DFT results

With GGA-PBEsol, we obtain for trigonal Mo4Ti8CN3 [P-3m1] (remark: without LO-TO splitting) a top optical phonon of 654 cm⁻¹.